DFT results

When C5H7Cl2N5 (Pnma) is calculated with r²SCAN+D3(BJ)+SOC, the formation energy is -0.3 eV/atom.
When CoCu11 (C2/m) (+1.5% biaxial strain in the (010) plane) is calculated with DFT-PBEsol, the volume is 11 Å³/atom.
We ran DFT-PBEsol on BaCaNH (P63mc) (-1.2% uniaxial strain along [0001]) and found that its electron effective mass is 2.44 m_e.
We ran SevenNet-l3i5 (machine-learned potential) on Au4Al4TeSe7 (Pm) and found that its shear modulus (Hill average) is 7.95 GPa, its Young's modulus (Hill average) is 21.07 GPa, its Poisson's ratio (Hill average) is 0.326, its longitudinal speed of sound in a polycrystal is 2.291 km/s, its transverse speed of sound in a polycrystal is 1.165 km/s and its elastic Debye temperature is 128.1 K.
When Li2PbSi (F-43m) is calculated with DFT-r2SCAN, the volume is 20 Å³/atom.
We ran r²SCAN0 on Li2CdSiS2Se2 (Fmm2) and found that its calculated smallest direct gap is 4.188 eV.
When Cd5Al2 (C2/c) is calculated with DFT-r2SCAN, the volume is 21 Å³/atom.
When 2H-ScCuO2 is calculated with GLLB-SC, the electron effective mass is 0.74 m_e.
We ran r²SCAN+rVV10 on VHf2Se6 (P-31m) and found that its density of states within about 0.2 eV of the Fermi level is 0.345 states/eV per atom, its spin polarisation near the Fermi level is 66.46 % and its largest spin moment on one atom is 1.508 μB.
We ran DFT-PBEsol on Pt5Cu2Al7 (Cmmm) (-2.4% biaxial strain in the (001) plane, other dimensions held) and found that its density of states within about 0.4 eV of the Fermi level is 0.231 states/eV per atom and its mean in-plane stress, positive in tension is -10.68 GPa.
When GdSb2O4Cl (P4/mmm) is calculated with DFT-PBEsol, the electron effective mass is 0.26 m_e.
We ran evGW0@r²SCAN on In3GaAl2Sb6 (Cm) (Cm order with 50% unlike pairs) and found that its calculated band gap is 0.8 eV.
When BaLu2PdO5 (P4/mbm) (on the lattice of BaLa2PdO5) is calculated with DFT-PBEsol, the median energy of the optical transitions is 6.167 eV.
When Sn2TiPtSe8 (P2/m) (at 2 GPa) is calculated with vdW-DF-cx, the calculated band gap is 0.0 eV.
We ran MACE-MPA-0 (machine-learned potential) on Mn3Co4Ga (Cmmm) and found that its volume is 12 Å³/atom.
When PdAu6Al (I4/mmm) is calculated with HISS+SOC, the calculated band gap is 0.0 eV.
We ran PET-OMat-S (machine-learned potential) on PbAg2GeS3Se (P21) and found that its formation energy is -0.3 eV/atom.
When manganese silicon nitride (MnSiN2) (R-3m) is calculated with DFT-PBEsol (remark: not the ground state), the density of states within about 0.4 eV of the Fermi level is 0.530 states/eV per atom and the largest spin moment on one atom is 2.398 μB.
We ran PBEsol+DMFT on VMo2O8 (C2/m) (on the lattice of TaMo2O8) and found that its largest lasting moment of a d shell in the paramagnet is 0.836 μB, its largest instantaneous moment of a d shell is 1.552 μB and its mass enhancement of the quasiparticles is 2.601.
We ran DFT-PBEsol on Ti5Co3 (P4/mmm) (at 9 GPa) and found that its magnetic moment is 0.0 μB/atom.
We ran DFT-PBEsol on Ni5Cu2Sn (I4/mmm) (remark: without LO-TO splitting) and found that its highest zone-center phonon is 282 cm-1.
We ran r²SCAN+D3(BJ) on W2TaSe6 (Cm) and found that its volume is 21 Å³/atom.
When CaAg6Ge2 (P4/mmm) (+2% biaxial strain in the (001) plane) is calculated with DFT-r2SCAN, the volume is 19 Å³/atom.
We ran vdW-DF2 on NiAg3InBi (P3m1) and found that its density of states within about 0.2 eV of the Fermi level is 0.416 states/eV per atom.
We ran DFT-r2SCAN on Cu4Al (P213) (+2% biaxial strain in the (110) plane) (remark: doubtful) and found that its density of states within about 0.4 eV of the Fermi level is 0.287 states/eV per atom.
When SrCu2PbSb2 (P-3m1) is calculated with PET-MAD-S 1.6 (machine-learned potential), the elastic constant C44 is 29.88 GPa, the Poisson's ratio (Hill average) is 0.249, the longitudinal speed of sound in a polycrystal is 3.566 km/s, the transverse speed of sound in a polycrystal is 2.062 km/s and the elastic Debye temperature is 231.9 K.
When Ba2ZrSnO6 (P4/mmm) is calculated with DFT-PBEsol, the density is 6.747 g/cm³, the mean distance to the nearest neighbour is 2.241 Å, the lattice constant a is 5.854 Å, the lattice constant c is 4.170 Å and the mean distance from the Ba site to its first shell of neighbours is 2.929 Å.
When NaBi2S3F (P21/m) is calculated with DFT-PBEsol, the formation energy is -1.0 eV/atom.
When Ag2InBi3 (Amm2) (+1.5% biaxial strain in the (001) plane) is calculated with DFT-r2SCAN, the longest distance from Bi to its first shell of neighbours is 3.589 Å.
We ran HSE06+D3(BJ) on C10H10Br2CdN6O2 (P-1) and found that its calculated smallest direct gap is 3.336 eV.
When ScCr4C4 (I4/m) (at 4 GPa) is calculated with mTASK, the calculated band gap is 0.0 eV.
We ran GW (G0W0@PBE) on C14H14N4O4 (P-1) (at 1 GPa) and found that its calculated smallest direct gap is 4.120 eV.